Simulation summary

crystal; space group; method; result
orthorhombic Mg3Te2Se; Immm, #71; HSE; calculated minimum direct band gap 1.136 eV
Ta2Pt; I4/mcm; PET-OMat-S (machine-learned potential); "elastic stiffness c44 97.49 GPa; Poisson's ratio (Hill) 0.316; polycrystalline longitudinal sound velocity 4.530 km s⁻¹; transverse wave speed c_T in a polycrystalline solid 2.350 km s⁻¹; Debye characteristic temperature from elastic data 300.3 K"
triclinic SnPbGeCSi8; P1, #1; GGA-PBEsol; E_f 0.2 eV atom⁻¹
tetragonal Cd4MgS4Te; I-4m2, #119; HISS; calculated minimum direct band gap 1.969 eV
Lu2Si2O7; Fd-3m; HSE; softest optical mode frequency at q = 0 (negative if unstable) 42.46 cm-1
Bi4TeSO12; C222; GGA-PBEsol; "ε_∞ (isotropic average) 5.785; static refractive index n(0) averaged over directions 2.405"
tetragonal CaZnO2; I4_1/amd, #141; GGA-PBEsol; "Hill-averaged shear modulus G_H 62.15 GPa; Young's modulus (Voigt–Reuss–Hill average) 161.3 GPa; elastic stiffness c11 200.3 GPa; elastic stiffness c12 56.61 GPa; elastic stiffness c13 106.3 GPa"
tetragonal Ba2MgS2Br2; I4/mmm, #139; HSE06+BSE; "ground-state direct-exciton binding energy 0.537 eV; refractive index at 589 nm including excitonic effects 2.214"